Computed values

Crystal & Symmetry & Theory & Remark & Enthalpy of formation [eV/atom] \\
\hline
Ba2Mg3Ag & No. 166 & rVV10 & doubtful: it includes the strain energy of another functional's geometry & -0.1 \\